Computed values

r2SCAN gives Mn_Co at the coincidence interface of B20 CoSi(001) with O-terminated α-quartz SiO2(0001) (solute occupying the most open Co site, one per 1.54 nm², surface cells matched 8:7, rotated by 0°, SiO2 strained 2.9% and 1.8%) (remark: not checked against measurements; an idealized interface, with no sites tried inside the SiO2; the partner has distorted; r2SCAN probably overstates its magnetism; the host has moments that may be an artifact; the interface was relaxed in a higher electronic state) an E_seg vs. substitutional solute in bulk CoSi (E_seg < 0: segregation favored) of -1.13 eV.